| formula | symmetry | functional | remark | ratio of bulk modulus to shear modulus | longitudinal elastic wave velocity (vl) [km s⁻¹] | transverse wave speed cT [km s⁻¹] | mean acoustic wave velocity [km s⁻¹] | θD [K] | minimum lattice thermal conductivity κ_min [W/(m·K)] |
|---|---|---|---|---|---|---|---|---|---|
| BrCr₂O₄P | P2₁/c | r2SCAN+U | - | 1.89 | 5.45 | 3.04 | 3.38 | 413 | 1.1 |
| CNi₂SiY₂ | Immm | DFT (r2SCAN) | metallic, and in good metals electrons carry most of the heat | 2.56 | 5.89 | 2.98 | 3.35 | 391 | 1.0 |
| FeScSi₂Zr | C2/m | DFT (r2SCAN) | metallic, and in good metals electrons carry most of the heat | 1.47 | 6.96 | 4.15 | 4.59 | 538 | 1.3 |
| GeO₆Ta₂ | Cc | DFT (r2SCAN) | - | 1.71 | 5.33 | 3.06 | 3.40 | 434 | 1.2 |